At the HSE12s level, O on the F site (O_F) (2-fold site) in AgBF5 in P4/n (x_O = 2.5%) shows a density of states within about 0.4 eV of the Fermi energy of 0.167 states/eV per atom.
According to DFT-PBEsol, N on the C site (N_C) (site 3 of 5) in W2TiSi2C5 in R3m (1 of 20 replaced) has a density of states within about 0.4 eV of the Fermi energy of 0.414 states/eV per atom.